Simulation summary

Formula	Space group	Theory	Result
ScSi$_2$ (scandium disilicide)	Cmcm	r²SCAN	density of states within about 0.2 eV of the Fermi energy 0.356 states/eV per atom
palladium silver antimonide Pd$_2$AgSb	Fm-3m	PBEsol	density of states within about 0.2 eV of the Fermi energy 0.421 states/eV per atom; Fermi velocity averaged over the Fermi surface 7.183 10⁵ m/s; G$_{VRH}$ 25.12 GPa; polycrystalline Young's modulus (Hill) 71.27 GPa; elastic stiffness coefficient c$_{11}$ 155.8 GPa; elastic stiffness coefficient c$_{12}$ 141.4 GPa
Co2MnAl	P4/mmm	LAK	density of states within about 0.2 eV of the Fermi energy 0.592 states/eV per atom; Fermi velocity averaged over the Fermi surface 2.346 10⁵ m/s; spin polarization P close to the Fermi level 12.54 %; maximum atom-resolved spin moment 3.082 Bohr magnetons
Zr$_3$Ti$_3$Ge$_2$P	P-62m	r2SCAN+SOC	density of states within about 0.2 eV of the Fermi energy 0.324 states/eV per atom